| Formula | Symmetry | Method | Result |
|---|---|---|---|
| niobium monophosphide | No. 109 | r²SCAN | quasi-static Q_LSPR (−ε_1/ε_2) at 633 nm 0.00; reflectivity at 633 nm 51 %; daylight transmittance at a film thickness of 10 nm 22 %; difference in reflectivity between polarization directions at a wavelength of 633 nm 1 points; mean interband contribution to Im ε between 800 and 2500 nm 27.3; volume-normalized absorption cross-section of a small spherical particle in water, averaged over λ = 700–1350 nm 3.9 μm² per μm³ |
| BCMg₂ | No. 194 | r2SCAN+rVV10 | quasi-static Q_LSPR (−ε_1/ε_2) at 633 nm 1.77; reflectivity at 633 nm 77 % |
| MgP₄Rh₆ | No. 187 | r2SCAN+rVV10 | quasi-static Q_LSPR (−ε_1/ε_2) at 633 nm 0.00; reflectivity at 633 nm 49 % |
| CaAuSb | P63mc | r²SCAN | quasi-static Q_LSPR (−ε_1/ε_2) at 633 nm 0.00; reflectivity at 633 nm 53 %; daylight transmittance at a film thickness of 10 nm 14 % |
| NaO₂Ru | No. 12 | r²SCAN | quasi-static Q_LSPR (−ε_1/ε_2) at 633 nm 0.00; reflectivity at 633 nm 19 %; daylight transmittance at a film thickness of 10 nm 92 %; difference in reflectivity between polarization directions at a wavelength of 633 nm 16 points; mean interband contribution to Im ε between 800 and 2500 nm 8.9; volume-normalized absorption cross-section of a small spherical particle in water, averaged over λ = 700–1350 nm 11.2 μm² per μm³ |
| PPtSc | No. 62 | r²SCAN | quasi-static Q_LSPR (−ε_1/ε_2) at 633 nm 0.00; reflectivity at 633 nm 50 %; daylight transmittance at a film thickness of 10 nm 20 %; difference in reflectivity between polarization directions at a wavelength of 633 nm 1 points |
| B₂Co₃Sc | No. 191 | r²SCAN | quasi-static Q_LSPR (−ε_1/ε_2) at 633 nm 0.11; reflectivity at 633 nm 56 %; daylight transmittance at a film thickness of 10 nm 27 %; middle principal plasma frequency normalised by the highest 0.49; a* − b* -4 |
| PtSiTi | No. 62 | r²SCAN | quasi-static Q_LSPR (−ε_1/ε_2) at 633 nm 0.00; reflectivity at 633 nm 52 %; daylight transmittance at a film thickness of 10 nm 22 %; difference in reflectivity between polarization directions at a wavelength of 633 nm 16 points; mean interband contribution to Im ε between 800 and 2500 nm 33.8; volume-normalized absorption cross-section of a small spherical particle in water, averaged over λ = 700–1350 nm 3.5 μm² per μm³ |